We ran DFT-r2SCAN on Nb₃Bi [Pm-3n] and found that its electrons per atom (filled shells, Nb 4d) is 4.4, its band centre from the Fermi level (filled shells, Nb 4d) is -1.88 eV, its electrons per atom (filled shells, Bi 6s) is 1.4, its band centre from the Fermi level (filled shells, Bi 6s) is -12.14 eV, its electrons per atom (filled shells, Bi 6p) is 3.3 and its band centre from the Fermi level (filled shells, Bi 6p) is -4.16 eV.
We ran DFT-r2SCAN on La2Mg16Bi [R3m] and found that its mean Bader charge (La) is 1.15 e and its mean Bader charge (Bi) is -1.96 e.
When SnGe₃ [P-4m2] is calculated with DFT-HSE06, the calculated band gap is 0.00 eV.
When LiBaMoN₃ [Cmcm] is calculated with DFT-HSE06, the calculated least direct gap is 1.69 eV and the calculated band gap with spin-orbit coupling is 1.42 eV.
When Ba₂LaMnTe₅ [Cmc2₁] is calculated with r2SCAN+rVV10, the quadrupole coupling size (Mn) is 23.8 MHz and the highest NQR line (Mn) is 6.96 MHz.
When Eu₄Cl₉ [C2/c] is calculated with r2SCAN+rVV10, the energy of formation is -2.82 eV/atom.
We ran DFT-r2SCAN on LaAgSn [P-6m2] and found that its mean Bader charge (La) is 1.47 e, its mean Bader charge (Ag) is -0.71 e and its mean Bader charge (Sn) is -0.77 e.
We ran r2SCAN shifted to the HSE06 gap on Zn₂SeS [P-4m2] and found that its onset of direct absorption at 1 per μm is 2.81 eV, its calculated onset above band gap is 0.05 eV, its onset of direct absorption at 10 per μm is 4.14 eV, its direct absorption at 589 nm is 0.00 per μm and its efficiency of an ideal solar cell 0.5 μm thick by direct absorption is 6.8 %.
When In₂BiSb [I-42d] is calculated with r2SCAN+rVV10, the shear modulus is 19.5 GPa, the Young's modulus is 50.5 GPa, the Poisson ratio is 0.30, the density is 6.42 g/cm³, the hydrostatic bulk modulus is 41.9 GPa and the universal anisotropy index is 0.67.
We ran r2SCAN+rVV10 on AsCl11 [P-1] and found that its mean electron mass is 1.90 m_e.
When C₂H₁₄B₂N₂ [P2₁/c] is calculated with r2SCAN+rVV10, the nearest neighbours (H–N) is 1.02 Å, the nearest neighbours (C–H) is 1.09 Å and the nearest neighbours (H–B) is 1.21 Å.
When In₅Ga₂Bi₂ [Cmce] is calculated with r2SCAN+rVV10, the interband ε2 (0.5 eV) is 193, the interband ε2 (0.75 eV) is 146, the interband ε2 (1 eV) is 89, the interband ε2 (1.25 eV) is 60, the interband ε2 (1.5 eV) is 45 and the interband ε2 (2 eV) is 26.
When HfTiFe2 [Fm-3m] is calculated with DFT-r2SCAN, the bulk modulus is 192 GPa.
When Sc3Ni2Ir [P4/mmm] is calculated with DFT-r2SCAN, the absorption of a small sphere in water (400 to 700 nm) is 20 μm²/μm³ and the absorption of a small sphere in water (700 to 1350 nm) is 6.7 μm²/μm³.
We ran DFT-r2SCAN on Mg₂Pd₂Au₃ [C2/m] and found that its nearest neighbours (Mg–Pd) is 2.75 Å, its nearest neighbours (Au–Au) is 2.81 Å and its nearest neighbours (Mg–Au) is 2.82 Å.
When LaMn₁₀Si₂ [C2] is calculated with DFT-r2SCAN, the electrons per atom (filled shells, La 5d) is 2.8, the band centre from the Fermi level (filled shells, La 5d) is -2.48 eV, the electrons per atom (filled shells, La 4f) is 0.2, the band centre from the Fermi level (filled shells, La 4f) is -1.78 eV, the electrons per atom (filled shells, Mn 3d) is 5.7 and the band centre from the Fermi level (filled shells, Mn 3d) is -2.91 eV.